- vacant O site near the boundary between non-crystalline SiO₂ and non-crystalline InGaZnO₄, within non-crystalline InGaZnO₄, 3.3 Å from interface no. 1: TASK (remark: one site in one model; a metastable level in HSE06; the glass itself may hold the carrier; includes a wider rearrangement of the stack; the same calculation in HSE06 missed its lab check) ε(+1/0) − E_VBM, a-InGaZnO₄ 1.76 eV
- Cu_Ga near the a-Al₂O₃/a-InGaZnO₄ interface, within non-crystalline InGaZnO₄, 1.9 Å from interface no. 1: TASK (remark: one site in one model; a metastable level in HSE06; the glass itself may hold the carrier; includes a wider rearrangement of the stack; its depth differs with its charge; the same calculation in HSE06 missed its lab check) ε(+2/+1) − E_VBM, a-InGaZnO₄ 0.91 eV